Computed values

Crystal, Symmetry, System, Functional, Work function [eV]
SnSrP, "P4/nmm, no. 129", "(110) surface, outermost layer SnSrP, subsurface SnSrP", r2SCAN+rVV10, 3.65